Computed values

wurtzite AlN with In on 16.7% of the cation sites, (0001) film at +2% biaxial strain, one quasi-random Al40In8N48 cell; DFT (r2SCAN) (remark: not checked against measurements); static dielectric constant perpendicular to c at fixed strain 8.87; ε_33^S (static) 10.23
wurtzite Al0.67Sc0.33N with 16.7% Ga on the cation sublattice, (0001) film, +1% epitaxial strain, one Al24Sc16Ga8N48 SQS supercell; DFT (r2SCAN) (remark: not checked against measurements); static dielectric constant perpendicular to c at fixed strain 9.94; ε_33^S (static) 13.89
wurtzite AlN with 8.33% Er on the cation sublattice, relaxed lattice parameters and positions (zero stress), one Al44Er4N48 SQS, no configurational averaging; DFT (r2SCAN); static dielectric constant perpendicular to c at fixed strain 8.34; ε_33^S (static) 10.12
wurtzite ZnO with 16.7% Be on the cation sublattice, relaxed lattice parameters and positions (zero stress), one Zn40Be8O48 SQS, no configurational averaging; DFT-LDA (remark: not checked against measurements); static dielectric constant perpendicular to c at fixed strain 8.84; ε_33^S (static) 9.64
wurtzite AlN with 33.3% La on the cation sublattice, (0001) film, 0% epitaxial strain, one Al32La16N48 SQS supercell; DFT (r2SCAN) (remark: not checked against measurements); static dielectric constant perpendicular to c at fixed strain 15.97; ε_33^S (static) 18.02
wurtzite Al0.67Sc0.33N with Be on 2.08% of the cation sites and O on 2.08% of the anion sites, relaxed lattice parameters and positions (zero stress), one Al31Sc16BeN47O SQS, no configurational averaging; hybrid DFT (HSE06); static dielectric constant perpendicular to c at fixed strain 9.19; ε_33^S (static) 12.94
wurtzite GaN with 25% Sc on the cation sublattice, (0001) film, -1% epitaxial strain, one Ga36Sc12N48 SQS supercell; DFT (PBEsol) (remark: not checked against measurements); static dielectric constant perpendicular to c at fixed strain 10.78; ε_33^S (static) 12.71
wurtzite-type AlN with Y substituting 25% of the cations in c-axis-oriented columns, σ = 0, Al36Y12N48 supercell; r2SCAN+rVV10; static dielectric constant perpendicular to c at fixed strain 10.11; ε_33^S (static) 11.88
wurtzite GaN with 33.3% La on the cation sublattice, (0001) film, -1% epitaxial strain, one Ga32La16N48 SQS supercell; DFT (r2SCAN) (remark: not checked against measurements); static dielectric constant perpendicular to c at fixed strain 17.49; ε_33^S (static) 19.41
beryllium- and zirconium-codoped wurtzite AlN, with 8.33% and 8.33% of cation sites occupied, respectively, relaxed lattice parameters and positions (zero stress), one Al40Be4Zr4N48 SQS, no configurational averaging; hybrid DFT (HSE06); static dielectric constant perpendicular to c at fixed strain 8.95; ε_33^S (static) 13.49
wurtzite Ga0.75Sc0.25N with 12.5% Lu on the cation sublattice, relaxed lattice parameters and positions (zero stress), one Ga30Sc12Lu6N48 SQS, no configurational averaging; r2SCAN+rVV10 (remark: not checked against measurements); static dielectric constant perpendicular to c at fixed strain 10.70; ε_33^S (static) 14.38
wurtzite GaN with Gd on 8.33% of the cation sites, (0001) film at -1% biaxial strain, one quasi-random Ga44Gd4N48 cell; DFT (PBEsol) (remark: not checked against measurements); static dielectric constant perpendicular to c at fixed strain 10.54; ε_33^S (static) 12.05
wurtzite GaN with 33.3% Gd on the cation sublattice, (0001) film, +3% epitaxial strain, one Ga32Gd16N48 SQS supercell; DFT (r2SCAN) (remark: not checked against measurements); static dielectric constant perpendicular to c at fixed strain 13.36; ε_33^S (static) 17.07
indium-doped wurtzite AlN (25% of cation sites) with dopants only in alternate basal planes, σ = 0, Al36In12N48 supercell; DFT (PBEsol); static dielectric constant perpendicular to c at fixed strain 9.40; ε_33^S (static) 10.43
wurtzite Al0.75Sc0.25N with Si on 8.33% of the cation sites and C on 8.33% of the anion sites, relaxed lattice parameters and positions (zero stress), one Al32Sc12Si4C4N44 SQS, no configurational averaging; DFT (r2SCAN); static dielectric constant perpendicular to c at fixed strain 9.50; ε_33^S (static) 12.91
wurtzite GaN with 25% Yb on the cation sublattice, relaxed lattice parameters and positions (zero stress), one Ga36Yb12N48 SQS, no configurational averaging; DFT (PBEsol) (remark: not checked against measurements); static dielectric constant perpendicular to c at fixed strain 10.98; ε_33^S (static) 13.28
hexagonal wurtzite AlN having Zn on 6.25% of its cation sites and compensating vacancies on 2.08% of its N sites, relaxed lattice parameters and positions (zero stress), one Al45Zn3N47 SQS, no configurational averaging; DFT-LDA; static dielectric constant perpendicular to c at fixed strain 8.27; ε_33^S (static) 10.00
magnesium- and titanium-codoped wurtzite AlN, with 16.7% and 16.7% of cation sites occupied, respectively, (0001) film, +3% epitaxial strain, one Al32Mg8Ti8N48 SQS supercell; DFT (r2SCAN) (remark: not checked against measurements); static dielectric constant perpendicular to c at fixed strain 9.94; ε_33^S (static) 13.60
wurtzite AlN with 16.7% La on the cation sublattice, (0001) film, +1% epitaxial strain, one Al40La8N48 SQS supercell; DFT (r2SCAN) (remark: not checked against measurements); static dielectric constant perpendicular to c at fixed strain 11.44; ε_33^S (static) 13.32
wurtzite GaN with 41.7% Sc on the cation sublattice, (0001) film, +2% epitaxial strain, one Ga28Sc20N48 SQS supercell; DFT-LDA (remark: not checked against measurements); static dielectric constant perpendicular to c at fixed strain 11.64; ε_33^S (static) 16.78
wurtzite ZnO with Na on 8.33% of the cation sites and Ga on 8.33% of the cation sites, stress-free, one quasi-random Zn40Na4Ga4O48 cell; DFT (PBEsol) (remark: not checked against measurements; the gap is narrow, which makes responses unsure); static dielectric constant perpendicular to c at fixed strain 10.03; ε_33^S (static) 10.95
magnesium- and silicon-codoped wurtzite GaN, with 4.17% and 4.17% of cation sites occupied, respectively, relaxed lattice parameters and positions (zero stress), one Ga44Mg2Si2N48 SQS, no configurational averaging; DFT (r2SCAN) (remark: not checked against measurements); static dielectric constant perpendicular to c at fixed strain 9.57; ε_33^S (static) 10.57
beryllium- and silicon-codoped wurtzite AlN, with 12.5% and 12.5% of cation sites occupied, respectively, relaxed lattice parameters and positions (zero stress), one Al36Be6Si6N48 SQS, no configurational averaging; DFT (PBEsol); static dielectric constant perpendicular to c at fixed strain 8.90; ε_33^S (static) 10.57
wurtzite AlN with Cr on 4.17% of the cation sites, stress-free, one quasi-random Al46Cr2N48 cell; r2SCAN+rVV10; static dielectric constant perpendicular to c at fixed strain 8.09; ε_33^S (static) 9.52
wurtzite-structure GaN, (0001) thin film under +2% biaxial strain; r2SCAN+rVV10 (remark: not checked against measurements); static dielectric constant perpendicular to c at fixed strain 10.20; ε_33^S (static) 10.78
wurtzite GaN with 16.7% Sc on the cation sublattice, (0001) film, +3% epitaxial strain, one Ga40Sc8N48 SQS supercell; DFT-LDA (remark: not checked against measurements); static dielectric constant perpendicular to c at fixed strain 11.22; ε_33^S (static) 13.34
wurtzite AlN with 33.3% Sb on the cation sublattice, relaxed lattice parameters and positions (zero stress), one Al32Sb16N48 SQS, no configurational averaging; r2SCAN+rVV10 (remark: the gap is narrow, which makes responses unsure; linear only in small fields); static dielectric constant perpendicular to c at fixed strain 25.22; ε_33^S (static) 28.16
beryllium- and zirconium-codoped wurtzite GaN, with 16.7% and 16.7% of cation sites occupied, respectively, relaxed lattice parameters and positions (zero stress), one Ga32Be8Zr8N48 SQS, no configurational averaging; hybrid DFT (HSE06) (remark: not checked against measurements); static dielectric constant perpendicular to c at fixed strain 11.43; ε_33^S (static) 16.19
wurtzite Al0.75Sc0.25N with 4.17% Lu on the cation sublattice, relaxed lattice parameters and positions (zero stress), one Al34Sc12Lu2N48 SQS, no configurational averaging; hybrid DFT (HSE06); static dielectric constant perpendicular to c at fixed strain 9.09; ε_33^S (static) 12.22
wurtzite GaN with Gd on 16.7% of the cation sites, (0001) film at +3% biaxial strain, one quasi-random Ga40Gd8N48 cell; DFT (r2SCAN) (remark: not checked against measurements); static dielectric constant perpendicular to c at fixed strain 11.95; ε_33^S (static) 13.76
wurtzite Al0.67Sc0.33N with 8.33% Ga on the cation sublattice, (0001) film, -1% epitaxial strain, one Al28Sc16Ga4N48 SQS supercell; DFT (r2SCAN) (remark: not checked against measurements); static dielectric constant perpendicular to c at fixed strain 9.50; ε_33^S (static) 12.32
lithium- and silicon-codoped wurtzite AlN, with 4.17% and 8.33% of cation sites occupied, respectively, relaxed lattice parameters and positions (zero stress), one Al42Si4Li2N48 SQS, no configurational averaging; DFT-LDA; static dielectric constant perpendicular to c at fixed strain 8.22; ε_33^S (static) 9.75